At the PET-OMat-S+D3(BJ) (machine-learned potential) level, InGaSe2 (P63mc) shows a ΔE_f of -0.50 eV atom⁻¹.
At the DFT-LDA level, Al1 As3 In2 (Cmc21) (remark: doubtful: it includes the strain energy of another functional's geometry) shows a ΔE_f of -0.29 eV atom⁻¹.
According to GGA-PBE, ordered CdTe0.375Se0.625 (Cm) has a ΔE_f of -0.56 eV atom⁻¹.
At the PET-MAD-S 1.6+D3(BJ) (machine-learned potential) level, Al1 Ga1 In2 S6 (R3) shows a ΔE_f of -0.91 eV atom⁻¹.
According to optB88-vdW, a sheet of Ga2 Se2 Te1 (R-3m) (1-layer) (remark: doubtful: it includes the strain energy of another functional's geometry) has a ΔE_f of -0.30 eV atom⁻¹.
According to GGA-PBE, chalcopyrite MgSiN2 has a ΔE_f of -1.16 eV atom⁻¹.
According to GGA-PBEsol, Cd2Hg2TeSe3 (P3m1) has a ΔE_f of -0.34 eV atom⁻¹.
At the DFT-LDA level, Ge1 Mg4 O12 Si1 Ti2 (R3) (remark: doubtful: it includes the strain energy of another functional's geometry) shows a ΔE_f of -2.93 eV atom⁻¹.
According to PBEsol+D3(BJ), Na3Li5O4 (P-43m) has a ΔE_f of -1.59 eV atom⁻¹.
At the SevenNet-0 (machine-learned potential) level, As2 Cu1 Y1 (P4/nmm) shows a ΔE_f of -0.83 eV atom⁻¹.
According to GGA-PBE, a sheet of Re1 S1 Te1 (P63mc) (1-layer) (remark: doubtful: it includes the strain energy of another functional's geometry) has a ΔE_f of 0.02 eV atom⁻¹.
According to SevenNet-0+D3(BJ) (machine-learned potential), ordered Ga0.5Al0.5Sb (Cm) has a ΔE_f of -0.09 eV atom⁻¹.
At the GGA-PBE level, Ni1 Pd1 Si2 (Pmn21) shows a ΔE_f of -0.46 eV atom⁻¹.
At the GGA-PBEsol level, a sheet of Br3 Cl3 Cr1 Ti1 shows a ΔE_f of -1.31 eV atom⁻¹.
According to RPBE, Mn3Ir (P63/mmc) has a ΔE_f of -0.12 eV atom⁻¹.
According to AM05, C3 V2 W1 (P-62c) (remark: doubtful: it includes the strain energy of another functional's geometry) has a ΔE_f of -0.17 eV atom⁻¹.